DFT results

DFT (PBE) predicts that tetragonal CdCu<sub>2</sub> (I4/mmm) has a mean atomic volume of 15 Å³ per atom. DFT (PBE) gives rhombohedral CuNbO<sub>3</sub> (R-3c) ((0001) plane strained biaxially by +1%) (remark: doubtful) a mean biaxial stress (tension positive) of 2.939 GPa. MACE-MPA-0 (machine-learned potential) gives orthorhombic BaSrZr<sub>2</sub>O<sub>6</sub> (Imm2) (remark: without LO-TO splitting) a highest phonon wavenumber at q = 0 (without LO–TO splitting) of 741 1/cm. PET-OMat-S (machine-learned potential) gives rhombohedral BaTiPCl (R3m) (remark: without LO-TO splitting) a highest phonon wavenumber at q = 0 (without LO–TO splitting) of 304 1/cm.